DFT results

[B2GP-PLYP-D3(BJ)//ωB97X-D3(BJ)] the gas-phase dissociation Ga(OiPr)2 → Ga(OiPr) + OiPr (remark: not checked against measurements): bond dissociation energy at 0 K = 1.68 eV
[r²SCAN+rVV10//rev-vdW-DF2] surface-bound WO2F on silicon-terminated tetragonal WSi2(112) (remark: the same calculation in rev-vdW-DF2 missed its lab check on binding energies): harmonic free energy of adsorption at 10 Pa (200 °C) = -3.58 eV, harmonic free energy of adsorption at 10 Pa (300 °C) = -3.27 eV, harmonic free energy of adsorption at 10 Pa (400 °C) = -2.97 eV
[r²SCAN+rVV10] anatase TiO2 with zinc replacing 1 of the titanium atoms and 1 zinc interstitial in every 8 formula units, lowest arrangement found, stress-free, space group P1, the ideal anatase cell's axes a ≤ b (remark: not checked against measurements; the cell is polar, so this may be a frozen ferroelectric's response; includes local shifts around the defects): ionic polarization from formal charges = 9.2 μC/cm²
[r²SCAN] amorphous InGaZnO4 of low density (5.24 g/cm³), Ga atom (bonded to 5 O; to 4 O without the defect; 3.47 Å from the defect) at an O vacancy holding one H (charge -1; as H on metal; the missing O was bonded to 1 Ga and 2 Zn; nearest metals Zn at 1.3 Å, Zn at 1.6 Å, Ga at 1.7 Å, In at 3.1 Å and Zn at 3.5 Å) (remark: not checked against measurements; a learned potential made the glass; metals trap two of the electrons, and in HSE06 such forms are almost never as stable as charge +1; without the cell's charged background, about 0.2 eV higher per unit of positive charge; with the core hole its sign may differ): initial-state Ga 1s binding-energy shift (relative to its element's mean in the defect-free film) = -0.15 eV, initial-state Ga 1s binding-energy shift (relative to the same atom without the defect) = -0.01 eV
[ωB97M-V//ωB97X-D3(BJ)] gas-phase dissociation Ge(O)Me2⁺ → Ge(O)Me + CH3⁺ (remark: not checked against measurements): dissociation energy at 0 K = 3.85 eV
[LDA] P42/nmc-phase HfO2 whose cation sites are 3.12% La and whose anion sites are 1.56% F, stress-free, one quasi-random Hf31LaO63F cell (remark: not checked against measurements): shortest edge of the pseudocubic cell = 5.038 Å, middle edge of the pseudocubic cell = 5.038 Å, longest edge of the pseudocubic cell = 5.120 Å
[RPBE ΔSCF on r²SCAN+rVV10 geometries] bare Ru(0001) surface, P atom (bonded to 3 H, and to Ru of the surface) of intact adsorbed PH3, coverage 0.99 per nm² (remark: its lab check passed, but had no case like this; at best metastable, as a reacted form is lower): core-level P 2p3/2 binding energy (from the Fermi level, calibrated to one measured line) = 130.63 eV
[harmonic transition-state theory on r²SCAN+rVV10//rev-vdW-DF2] scission of surface-bound CH2NC into surface-bound CH2 and CN on the Co/Si termination of CoSi(100) (remark: the same calculation in rev-vdW-DF2 missed its lab check on barriers; the slab's lower magnetic state isn't used): log10 of the forward rate constant in s⁻¹ (200 °C) = 2.9, log10 of the forward rate constant in s⁻¹ (300 °C) = 4.8, log10 of the forward rate constant in s⁻¹ (400 °C) = 6.1, log10 of the backward rate constant in s⁻¹ (300 °C, per site at unit coverages) = 3.5
[RPBE//rev-vdW-DF2] step MoO2Cl2* + Si* → MoO2Cl* + SiCl* on the Si-terminated (112) facet of the tetragonal phase of MoSi2 (remark: the surface itself rearranges): activation barrier from the separately adsorbed reactants = 0.55 eV
[r²SCAN] copper in Fm-3m, cleavage fracture on a (111) plane decorated with Zn_Cu substitutional defects, 4.52 Zn per nm² or 1 per 4 primitive cells of the plane, neutral cell, cut between atomic planes 2.06 Å apart: traction (at a rigid opening of 0.25 Å) = 17.7 GPa, traction (at a rigid opening of 0.45 Å) = 20.9 GPa, traction (at a rigid opening of 0.65 Å) = 20.0 GPa, traction (at a rigid opening of 0.9 Å) = 16.6 GPa, traction (at a rigid opening of 1.4 Å) = 9.90 GPa, traction (at a rigid opening of 2.2 Å) = 3.70 GPa
[r²SCAN+rVV10] one Ru adatom on Si(111):F (one F on each surface Si) (remark: an idealized termination): distance to the nearest Si atom (at the easiest hop's saddle) = 2.17 Å, height above the clean surface's outermost atom (at the easiest hop's saddle) = -0.44 Å, magnitude of its Hirshfeld spin moment (at the easiest hop's saddle) = 1.12 μB
[LDA on r²SCAN+rVV10 geometries] freestanding HfO2 membrane with (010) faces and 6 cation layers, derived from the monoclinic P21/c polymorph, with 1 HF taken up on each face per 26 Å² cell (remark: not checked against measurements; sensitive to the arrangement of H): magnitude of the difference between its faces' vacuum levels = 0.00 eV
[transition-state theory with Eckart tunneling on PBE0-D3(BJ)//ωB97X-D3(BJ)] gas-phase reaction Ru(C2H5)Cp(CO) + Si(OOH)(OSiH3)3 → RuH(OOSi(OSiH3)3)(C2H5)Cp(CO), second reactant: a molecular model of a hydroperoxide; surface modeled: silica (remark: not checked against measurements): log10 of the rate constant in cm³ molecule⁻¹ s⁻¹ (100 °C, high-pressure limit) = -24.1, log10 of the rate constant in cm³ molecule⁻¹ s⁻¹ (200 °C, high-pressure limit) = -22.7, log10 of the rate constant in cm³ molecule⁻¹ s⁻¹ (300 °C, high-pressure limit) = -21.7, log10 of the rate constant in cm³ molecule⁻¹ s⁻¹ (400 °C, high-pressure limit) = -21.0
[rev-vdW-DF2] SiF3I_ads → SiF2I_ads + F_ads on silicon-terminated TiSi2(111) with the C54 structure (remark: this method missed its lab check; a lower path, on which other bonds change too, may exist; only an estimate, as no saddle converged): activation barrier from the adsorbed reactant = 0.78 eV, energy of the transition state relative to the gas-phase reactant = 0.46 eV
[r²SCAN] AuAl in P21/m, Au_Al-V_Al pair, cell with β = 92° (remark: not checked against measurements; a lower path may exist): migration volume (across (100)) = 5.9 Å³, Vineyard attempt frequency (across (100)) = 11 THz, magnitude of the saddle's imaginary frequency (across (100)) = 1.9 THz
[LC-ωPBE] an N dangling bond (backed by two Ga and one Al) near the interface of Si3N4 on the polar faces of Al0.25Ga0.75N, 0.8 Å into the Al0.25Ga0.75N from interface 2, the N face, (000-1), of Al0.25Ga0.75N against Si3N4, total charge 0, reaction: N• + H2 → N-H + H (remark: one path at one site in one model; the released atom ends up bonded, not free; not checked against measurements): reaction energy (final less initial state) = -0.38 eV
[r²SCAN+rVV10] AlMe2(OiPr) adsorbed on amorphous Si3N4 with 4.3 NH2 and 4.3 NH per nm², coverage 0.86 per nm², intact (remark: not checked against measurements; one small patch, and a learned potential made the glass; counts from the monomer, though the vapour can be largely dimers; the surface is metastable, as it has a lower form): adsorption energy (negative if bound) = -1.98 eV
[PBE0-D3(BJ)//ωB97X-D3(BJ)] gas-phase dissociative electron attachment e⁻ + MoEtCl4 → MoEtCl3⁻ + Cl (remark: not checked against measurements): thermochemical threshold energy at 0 K = -0.05 eV
[RPBE ΔSCF on r²SCAN+rVV10 geometries] clean (010) face of orthorhombic NiSi (Pnma, shortest axis b), Mo atom (bonded to 6 C, and to Ni of the surface) of intact adsorbed Mo(CO)6, coverage 0.89 per nm² (remark: not checked against measurements; the thin slab distorts; the surface is metastable, as it has a lower form; at best metastable, as a reacted form is lower; a bond of the surface opens; less sure for a transition metal in a compound): core-level Mo 3d5/2 binding-energy shift (relative to Mo bonded to 6 C in gaseous hexacarbonylmolybdenum, after adding the adsorbate-free surface's work function) = -2.06 eV
[CCSD(T) with measured sublimation enthalpies] the reaction MoF5(g) + 5/2 CH3CH(CH3)OH(g) → Mo(s) + 5/2 CH3C(CH3)O(g) + 5 HF(g): reaction enthalpy at 298 K = 0.44 eV
[PBE0-D3(BJ)] gaseous [Cd(NMe2)2]2: dipole moment = 0.67 D, HOMO energy = -5.20 eV, calculated HOMO-LUMO gap = 4.31 eV, zero-point energy = 852.8 kJ/mol, standard entropy at 298 K = 672 J/(mol K), harmonic wavenumber of the strongest infrared band = 2920 cm-1
[r²SCAN] interstitial N2 molecule in amorphous In-Ga-Zn oxide (In:Ga:Zn = 2:1:1), charge 0, as an N2 molecule, with N bonded to no metal, and N bonded to Zn at 2.43 Å (remark: a learned potential made the glass): N-N bond length = 1.095 Å, highest harmonic wavenumber of the defect's atoms, with the host held = 2383 cm-1, mean Bader charge of that N = -0.04 e
[r²SCAN + a Boltzmann size-effect model] Mo2CoB2 in Immm, (110) top surface, current in that plane and perpendicular to [1-11], single crystal with fully diffuse surfaces (remark: not checked against measurements; its bulk resistivity comes from a calculation that missed its lab check): thin-film resistivity at 295 K (5 nm thick) = 31.6 μΩ cm, thin-film resistivity at 295 K (10 nm thick) = 26.1 μΩ cm, thin-film resistivity at 295 K (20 nm thick) = 23.4 μΩ cm
[r²SCAN + Boltzmann transport] SrCu2Si2 in I4/mmm (remark: this method missed its lab check): electron mean free path at 295 K, as ρλ over the phonon-limited resistivity (along a) = 12.0 nm, electron mean free path at 295 K, as ρλ over the phonon-limited resistivity (along c) = 13.5 nm, current-weighted electron mean free path at 295 K (along a) = 12.6 nm, current-weighted electron mean free path at 295 K (along c) = 13.8 nm
[RPBE//r²SCAN+rVV10] GaAs(110) + 1.5 Cl/nm² (adsorbed on the bare surface), reaction Cl(g) → Cl(surface), 1.35 nm² cell (remark: r2SCAN+rVV10 missed its lab check on metals): mean reaction energy (from zero up to this coverage) = -2.57 eV
[B3LYP-D4/C-PCM] intermediate in the aqueous oxidation of the Si-H bond of Si(SiH3)F2-H (a cluster model of silicon) by peracetic acid, 3 further explicit waters, etchant at 1 mol/L, multistep oxidation; at this point: adduct: Si-H distance (bond to the leaving group) = 1.484 Å, Si-O distance (new bond) = 1.886 Å, angle between the new bond and the bond to the leaving group = 81 degrees
[RPBE] a single Cu adatom on W(110) with Zn in a quarter of its top layer (remark: not checked against measurements; the added element's arrangement is assumed): hopping diffusion barrier in the easiest direction = 0.480 eV, barrier for exchange with a surface atom = 0.652 eV
[rev-vdW-DF2] hydroxylated α-Al2O3(0001), with 15.3 bridging OH per nm², ordered monolayer of the silanetriol C6H8O3Si (O-H* + R-Si(OH)3 → O-Si(OH)2R* + H2O, R = phenyl), 3.41 molecules per nm², 2 per cell (remark: this kind of calculation missed its lab check; such changes were mostly too negative; the silanes aren't cross-linked): change in work function on coating (the step in the vacuum level, with no band bending) = 0.31 eV
[r²SCAN] amorphous Ga-Zn oxide (Ga:Zn = 1:2), Ga atom (neighbours O at 1.79, 1.83 and 1.84 Å; nearest metal Ga at 2.88 Å; 1.75 Å from the defect) at an O vacancy (charge +1; the missing O was bonded to 2 Ga and 1 Zn; nearest metals Ga at 1.7 Å, Ga at 1.7 Å, Zn at 2.2 Å, Zn at 2.7 Å and Zn at 3.6 Å) (remark: not checked against measurements; a learned potential made the glass; this method's Ga and In couplings were 30 to 70% too small in two measured radicals; the isotropic part lacks core polarization; this form is never the stable one in HSE06): isotropic ⁶⁹Ga hyperfine coupling = 345 MHz, principal ⁶⁹Ga hyperfine value (smallest in size) = 301 MHz, principal ⁶⁹Ga hyperfine value (middle in size) = 302 MHz, principal ⁶⁹Ga hyperfine value (largest in size) = 433 MHz
[r²SCAN ΔSCF on r²SCAN+rVV10 geometries] OH-terminated α-cristobalite SiO2(101) bearing 4.9 single Si–OH groups per square nanometer, Mo atom (in Cl3H2MoN; bonded to N and 3 Cl, and to O of the surface) of the adsorbed product of the step O-MoCl4* + NH3 → O-MoCl3(NH2)* + HCl (earlier: MoCl5 binds at O-H and loses Cl as HCl), coverage 0.61 per nm² (remark: not checked against measurements; the product may have lower forms; about the mean of a spin-split line; functionals disagree widely; less sure for a transition metal in a compound): core-level Mo 3d5/2 binding-energy shift (relative to Mo bonded to 6 C in gaseous hexacarbonylmolybdenum) = 3.28 eV, initial-state part of the Mo 3d5/2 shift (relative to Mo bonded to 6 C in gaseous hexacarbonylmolybdenum) = 3.69 eV, final-state (screening) part of the Mo 3d5/2 shift (relative to Mo bonded to 6 C in gaseous hexacarbonylmolybdenum) = -0.41 eV
[r²SCAN ΔSCF on r²SCAN+rVV10 geometries] Ir(111), with a quarter layer of O in fcc hollows (2×2), surface Ir atom (bonded to 9 Ir, and to C of the adsorbate; 1.2 Å below the adsorbate-free surface's top heavy atom; one of 2 alike) beside reacted dicobalt hexacarbonyl tert-butylacetylene (split into C10H10Co2O4 (on Ir), CO (on Ir and O) and CO2 (with O from the slab, with no bond to the surface)), coverage 0.98 per nm² (remark: its lab check passed, but had no case like this; other products may be lower): core-level Ir 4f7/2 binding energy (from the Fermi level, calibrated to one measured line) = 60.53 eV, core-level Ir 4f7/2 binding-energy shift (relative to the substrate's own line) = -0.28 eV, initial-state part of the Ir 4f7/2 shift (relative to the substrate's own line) = -0.41 eV, final-state (screening) part of the Ir 4f7/2 shift (relative to the substrate's own line) = 0.13 eV
[PBEsol] wurtzite-type Al0.75Sc0.25N with gallium substituted on 33.3% of the cation sites, stress-free, one quasi-random Al20Ga16Sc12N48 cell, single domain (remark: the same calculation in r2SCAN+rVV10 missed its lab check): piezoelectric constant d33 = 12.4 pm/V, piezoelectric constant d31 = -4.8 pm/V, piezoelectric constant d15 = -3.3 pm/V, piezoelectric constant d33,f of a clamped film (along c) = 7.57 pm/V